Computed values

| Compound | Space group | Case | Method | Remark | Formation energy per atom [eV/atom] |
|---|---|---|---|---|---|
| ordered Cd0.2Zn0.8S0.6Te0.4 | R3m, No. 160 | - | DFT (r2SCAN) | - | -0.73 |
| CsKNaLuF6 | I-4, No. 82 | - | SG4 | - | -3.21 |
| AuBiIn | F-43m, No. 216 | - | hybrid DFT (HSE06) | - | -0.07 |
| AlPSe3 | C2/m | - | PBEsol+D3 | doubtful: it includes the strain energy of another functional's geometry | -0.34 |
| ZrNbRuC | P-6m2 | - | PET-MAD-S 1.6 (machine-learned potential) | - | -0.50 |
| K2Ba2BiSb | P-4m2 | 1 + 1 superlattice | PET-MAD-S 1.6 (machine-learned potential) | - | -0.96 |
| NaCaTeI | R3m | - | DFT (PBEsol) | - | -1.46 |
| Sc2ZnC | P63/mmc | - | hybrid DFT (HSE06) | - | -0.46 |
| Cu2HgGeTe3Se | Cm | - | DFT (LDA) | doubtful: it includes the strain energy of another functional's geometry | -0.10 |
| ordered Ga0.4Al0.6 | R-3m, No. 166 | - | hybrid DFT (HSE06) | doubtful: it includes the strain energy of another functional's geometry | 0.05 |
| ordered Ca2LaAl0.5In0.5O | I4/mmm, No. 139 | - | DFT (PBEsol) | - | -1.41 |
| Ag3AuCu2Sn2 | Amm2, No. 38 | - | DFT (LDA) | - | 0.01 |
| Ag2CdSiSSe3 | Cm | - | r2SCAN+rVV10 | doubtful: it includes the strain energy of another functional's geometry | -0.45 |
| Na4Hg4Te3Se | Cm | - | DFT (PBEsol) | - | -0.46 |
| In2BiSe | R-3m, No. 166 | - | RPA@r2SCAN | doubtful: it includes the strain energy of another functional's geometry | -0.20 |
| ordered Ga0.5Al0.5Sb | Pmm2, No. 25 | - | DFT (r2SCAN) | - | -0.25 |